Compound & Case & Theory & d_min(P_ads-Ta_surf) [angstrom] \\
\hline
PH3 adsorption complex on clean Ta(110) & coverage 0.81 per nm², reacted: split into P (on Ta) and 3 × H (on Ta), 3 P-H bonds opened & RPBE & 2.46 \\